We ran DFT (PBE) on SnPtTe<sub>4</sub> (#12) and found that its calculated VBM–CBM gap is 0.00 eV.
We ran DFT (PBEsol) on a neutral Ga-on-Al antisite in Ga3AlAsSb3 (R3m) (under -1.5% of biaxial strain in the (0001) plane (on the ordered crystal's own axes), 32-atom cell) and found that its mean outward displacement of first-shell atoms from the defect site is 0.000 Å and its greatest distance moved by any host atom is 0.009 Å.
We ran PET-OMat-S (machine-learned potential) on Co<sub>2</sub>Ni<sub>3</sub>Cu<sub>2</sub> (#160) and found that its elastic stiffness constant C<sub>44</sub> is 65.12 GPa.
When a (10-10)-oriented HfTa<sub>2</sub>C<sub>3</sub> surface (#164) (11.0 Å thick) is calculated with DFT (PBEsol), the mean NN distance is 2.112 Å, the slab thickness between the outermost nuclei is 9.763 Å and the shortest interatomic distance is 1.991 Å.
When Cd<sub>2</sub>BiSbGa<sub>2</sub>S<sub>8</sub> (#5) is calculated with SevenNet-0 (machine-learned potential), the E<sub>form</sub> is -0.47 eV per atom.
We ran r²SCAN+rVV10 on ordered WSi<sub>1.5</sub>Ge<sub>0.5</sub> (#38) and found that its density of states within about 0.2 eV of the Fermi energy is 0.080 states/eV per atom.
We ran DFT (PBEsol) on a (010)-oriented GaAlNP surface (#8) (7.0 Å thick) and found that its E<sub>surf</sub> is 0.84 J/m².
We ran r2SCAN meta-GGA on a neutral Li vacancy (site 2 of 2) in Li3Sb (Pm-3m) (32-atom cell) and found that its mean outward displacement of first-shell atoms from the defect site is -0.025 Å and its greatest distance moved by any host atom is 0.199 Å.
When a (110)-oriented B2 NiAl surface (#221) (12.1 Å thick) is calculated with EAM (force field), the E<sub>surf</sub> is 1.07 J/m².
When the (100) surface of WAs2 (C2/m) (11.9 Å film) is calculated with DFT (PBEsol), the density of states within about 0.2 eV of the Fermi energy is 0.572 states/eV per atom.
When In substituting for Ag in Ag3Li3Ga2 (P-6m2) (1 in 9) is calculated with DFT (PBEsol), the density of states within about 0.4 eV of the Fermi energy is 0.335 states/eV per atom.
We ran r2SCAN meta-GGA on the (001) surface of tetragonal scheelite BiVO4 (I41/a) (11.6 Å film) (remark: doubtful: it includes the strain energy of another functional's geometry) and found that its E<sub>surf</sub> is 0.42 J/m².
We ran PBEsol+D3(BJ) on a two-dimensional crystal of BP and found that its calculated widest band gap in the vicinity of the Fermi level is 0.856 eV and its calculated E<sub>LUMO</sub> − E<sub>HOMO</sub> is 0.856 eV.
When AlInO<sub>3</sub> (#161) is calculated with RPBE (remark: doubtful: it includes the strain energy of another functional's geometry), the E<sub>form</sub> is -2.04 eV per atom.
When a two-dimensional crystal of ordered In<sub>0.5</sub>Ga<sub>0.5</sub>Se (#8) (1-layer) is calculated with DFT-LDA, the ionization potential is 5.93 eV.
When a (110)-oriented Rb<sub>2</sub>NiF<sub>6</sub> surface (#225) (8.9 Å thick) is calculated with DFT (PBE), the electron affinity χ is 6.28 eV.